Computed values

DD-r2SCAN gives a Rh_Zr center in monoclinic zirconium(IV) oxide (most stable configuration of each charge state) (remark: not checked against measurements) a transition level above valence band (0/-1) of 2.17 eV, a pressure coefficient of the transition level's height above the valence band (0/-1) of 11 meV/GPa and a pressure coefficient of the transition level's depth below the conduction band (0/-1) of -9 meV/GPa.
r2SCAN predicts that an O vacancy holding one H in amorphous In-Ga-Zn oxide (In:Ga:Zn = 2:3:1) (charge -1, with H bonded to Ga at 1.61 Å, In at 2.14 Å, and 2.45 Å from the nearest O) (remark: a learned potential made the glass; this method's wavenumbers just missed their lab check) has a highest harmonic wavenumber of H of 1701 cm-1 and a Bader charge of H of -0.45 e.